Simulation summary

[r2SCAN] Mg3RhPt2In3 (P-62m), (10-10) surface, 6.7-Å-thick slab: density of states within about 0.2 eV of the Fermi energy = 0.485 states/eV per atom
[HISS] Y2NO (R-3m): density of states within about 0.2 eV of the Fermi energy = 0.214 states/eV per atom, average Fermi velocity = 8.942 10⁵ m/s
[r2SCAN] TiNiAl2 (P4/mmm): density of states within about 0.2 eV of the Fermi energy = 0.453 states/eV per atom, average Fermi velocity = 4.127 10⁵ m/s
[r2SCAN] Ca2LaCu (P4mm), (110) surface, 10.2-Å-thick slab: density of states within about 0.2 eV of the Fermi energy = 1.050 states/eV per atom
[r2SCAN] Ca3InGa, (001) slab, thickness ≈ 8 Å, indexed as {110} in the underlying tetragonal cell: density of states within about 0.2 eV of the Fermi energy = 0.708 states/eV per atom
[v2-sregTM] Pt3Pd (P63/mmc), (0001) surface, 4.6-Å-thick slab: density of states within about 0.2 eV of the Fermi energy = 1.878 states/eV per atom
[r2SCAN+rVV10] TiNi2Sn (Fm-3m), (110) surface, 4.3 Å film: density of states within about 0.2 eV of the Fermi energy = 0.883 states/eV per atom
[LDA (VWN)] B19 WIr (Pmma), (001) surface, 19.2-Å-thick slab: density of states within about 0.2 eV of the Fermi energy = 0.737 states/eV per atom